Calculations on zinc blende GaN with Ca on 25% of the cation sites and Zr on 25% of the cation sites (stress-free, one quasi-random Ga24Ca12Zr12N48 cell) with r²SCAN (remark: not checked against measurements) yield a total energy relative to the wurtzite structure of 109.5 meV per formula unit.
With HSE06 on r²SCAN+rVV10 geometries, we obtain for Y-substituted AlN in the zinc blende structure, with an Y cation site fraction of 33.3% (zero stress, one Al32Y16N48 special quasirandom structure (SQS)) (remark: not checked against measurements) a total energy relative to the wurtzite structure of 104.0 meV per formula unit.
Calculations on Al0.75Sc0.25N with 12.5% cation-site Hf doping compensated by 4.17% cation-site vacancies in the layered-hexagonal (h-BN-type) phase, layers held planar (zero stress, one Al28Sc12Hf6N48 special quasirandom structure (SQS)) with HSE06 on r²SCAN+rVV10 geometries (remark: not checked against measurements) yield a total energy relative to the wurtzite structure of 60.1 meV per formula unit.
Calculations on rock-salt Al0.75Sc0.25N doped with 4.17 at.% Gd (cation basis) (zero stress, one Al34Sc12Gd2N48 special quasirandom structure (SQS)) with r²SCAN (remark: the same calculation in r2SCAN+rVV10 missed its lab check) yield a total energy relative to the wurtzite structure of 262.6 meV per formula unit.
Calculations on rock-salt Al0.67Sc0.33N doped with 12.5 at.% B (cation basis) (zero stress, one Al26Sc16B6N48 special quasirandom structure (SQS)) with HSE06 on r²SCAN+rVV10 geometries (remark: the same calculation in r2SCAN+rVV10 missed its lab check) yield a total energy relative to the wurtzite structure of 143.4 meV per formula unit.
With DFT-LDA, we obtain for zinc blende AlN with Dy on 16.7% of the cation sites (stress-free, one quasi-random Al40Dy8N48 cell) (remark: not checked against measurements) a total energy relative to the wurtzite structure of 73.1 meV per formula unit.
With DFT-LDA, we obtain for GaN:B (6.25 cat%), layered hexagonal structure with the layers fixed flat (zero stress, one Ga45B3N48 special quasirandom structure (SQS)) (remark: not checked against measurements) a total energy relative to the wurtzite structure of 459.1 meV per formula unit.
With GGA-PBEsol, we obtain for zb-AlN:Mg,Hf with Mg on 16.7% and Hf on 16.7% of cation sites (zero stress, one Al32Mg8Hf8N48 special quasirandom structure (SQS)) (remark: not checked against measurements) a total energy relative to the wurtzite structure of 53.9 meV per formula unit.
Calculations on rock salt GaN with Mg on 25% of the cation sites and Zr on 25% of the cation sites (stress-free, one quasi-random Ga24Mg12Zr12N48 cell) with r²SCAN+rVV10 (remark: this method missed its lab check) yield a total energy relative to the wurtzite structure of 202.7 meV per formula unit.
Calculations on rock salt Al0.67Sc0.33N with La on 16.7% of the cation sites (stress-free, one quasi-random Al24Sc16La8N48 cell) with GGA-PBEsol (remark: the same calculation in r2SCAN+rVV10 missed its lab check) yield a total energy relative to the wurtzite structure of 137.4 meV per formula unit.
Calculations on cubic rocksalt (B1) AlN with calcium and zirconium substituting 16.7% and 16.7% of the cations, respectively (zero stress, one Al32Ca8Zr8N48 special quasirandom structure (SQS)) with r²SCAN (remark: the same calculation in r2SCAN+rVV10 missed its lab check) yield a total energy relative to the wurtzite structure of 261.7 meV per formula unit.
Calculations on layered hexagonal (held flat) Ga0.75Sc0.25N with Y on 16.7% of the cation sites (stress-free, one quasi-random Ga28Sc12Y8N48 cell) with DFT-LDA (remark: not checked against measurements) yield a total energy relative to the wurtzite structure of 143.4 meV per formula unit.
With GGA-PBEsol, we obtain for Al0.83Sc0.17N:La (2.08 cat%), layered hexagonal structure with the layers fixed flat (zero stress, one Al39Sc8LaN48 special quasirandom structure (SQS)) (remark: not checked against measurements) a total energy relative to the wurtzite structure of 128.7 meV per formula unit.
With r²SCAN, we obtain for zb-AlN:Mg,Mo with Mg on 12.5% and Mo on 4.17% of cation sites (zero stress, one Al40Mg6Mo2N48 special quasirandom structure (SQS)) (remark: not checked against measurements) a total energy relative to the wurtzite structure of 53.4 meV per formula unit.
With r²SCAN+rVV10, we obtain for Al0.75Sc0.25N in the sodium chloride structure with Be occupying 18.8% of the cation positions and 6.25% of the N positions left vacant to balance the charge (zero stress, one Al27Sc12Be9N45 special quasirandom structure (SQS)) (remark: this method missed its lab check) a total energy relative to the wurtzite structure of 115.9 meV per formula unit.
With HSE06 on r²SCAN+rVV10 geometries, we obtain for rock-salt AlN doped with 25 at.% Cr (cation basis) (zero stress, one Al36Cr12N48 special quasirandom structure (SQS)) (remark: the same calculation in r2SCAN+rVV10 missed its lab check; a structure has almost no gap, so the k-mesh may be too coarse; an electronic state is unsure) a total energy relative to the wurtzite structure of -110.6 meV per formula unit.